Calculated properties

According to PBEsol, CaPd2PGe (I4mm) has an atomic volume of 17.3 A^3/atom. According to BEEF-vdW, orthorhombic W₂SiGe (Pmmm) has an atomic volume of 15.3 A^3/atom. According to r2SCAN, orthorhombic SnGe₈Pb₃ (Pmm2) has an atomic volume of 28.2 A^3/atom. At the LAK level, tetragonal Ti₄PtZn (P4/mmm) shows an atomic volume of 16.6 A^3/atom. According to HSE06, tetragonal Cs₂MoOBr₅ (I4mm) ((001) in-plane biaxial strain of -3%) has an atomic volume of 35.0 A^3/atom. According to PBEsol, trigonal SrScZn₂Ga₂ (P3̄m1) has an atomic volume of 20.3 A^3/atom. At the r2SCAN level, tetragonal MnAuNi (I4mm) (remark: not the ground state) shows an atomic volume of 14.1 A^3/atom. According to r2SCAN, Cu2GeSeTe2 (Cmc21) has an atomic volume of 25.0 A^3/atom.